Calculated properties

Q: What does ωB97X-D3(BJ) give for the reactant complex of the gas-phase protolysis Ir(acac)(cod) + N2H4 → Ir(NH2NH)(cod) + Hacac (singlet; Hacac: acetylacetone (enol), acac: acetylacetonate, cod: 1,5-cyclooctadiene)?
A: The entropy difference ΔS vs. free reactants (298 K, 1 bar) is -163.2 J/(mol K) and the total Hirshfeld charge of the reactant 1 fragment is -0.18 e.

Q: What does ωB97X-D3(BJ) give for an intermediate complex in the ligand exchange HfI$_4$ + BH$_3$ → HfHI$_3$ + BH$_2$I in the gas phase (singlet, with both the old and the new bonds)?
A: The entropy difference ΔS vs. free reactants (298 K, 1 bar) is -138.0 J/(mol K), the length of the additional Hf-B bond between the two reactants is 2.41 Å, the Hf-B Mayer bond order (extra bond between the reactants) is 0.39, the length of the additional Hf-H bond between the two reactants is 2.14 Å, the Hf-H Mayer bond order (extra bond between the reactants) is 0.26 and the total Hirshfeld charge of the reactant 1 fragment is 0.14 e.